[r2SCAN+rVV10] film of hexagonal MoP (10-10) on hexagonal VP (10-10): ideal work of separation (W_sep) = 2.74 J/m², smallest cross-interface atomic separation = 2.45 Å, contact potential across the interface = 0.47 eV